{"formula": "interstitial O near the interface of amorphous HfO2 on amorphous InGaZn4O7", "case": "1.0 Å into the amorphous InGaZn4O7 from interface 2, bonded to 2 O at charge +2, bonded to 2 Hf + 1 Zn at charge -2", "xc": "HISS", "remark": "one site in one model; shallow levels aren't counted; includes a wider rearrangement of the stack; the defect moves or rebonds away from this site; its depth differs with its charge", "thermodynamically stable charge state with EF at the valence band maximum of amorphous InGaZn4O7 [e]": 2, "charge state of lowest formation energy at the conduction band minimum of amorphous InGaZn4O7 [e]": -2}